Calculations on a free-standing (-111) film of 5 cation layers cut from monoclinic (P21/c) Hf0.5Zr0.5O2 (Hf and Zr in alternate planes, with 4 H2O taken up on each face per 44 Å² cell) with r2SCAN on r2SCAN+rVV10 geometries (remark: not checked against measurements) yield an excess energy over the bulk monoclinic (P21/c) polymorph and free H2O molecules at 0 K of -116.4 meV per cation.